Calculated properties

YGeO<sub>3</sub> [C2/m]
functional: PET-MAD, harmonic, on a structure that the potential relaxed and DFT didn't
wavenumber of the lowest-lying q = 0 optical phonon computed with an ML potential (negative for an unstable mode): 101 cm-1
highest Γ-point phonon frequency without LO-TO splitting (machine-learning potential): 782 cm-1
lowest cell-doubling zone-boundary phonon frequency (MLIP, imaginary modes shown as negative): 49 cm-1
imaginary soft-mode frequency from an ML potential (most negative value, 0 if none): 0 cm-1
maximum phonon frequency (machine-learning potential): 826 cm-1
mean phonon frequency ⟨ω⟩ (MLIP): 344 cm-1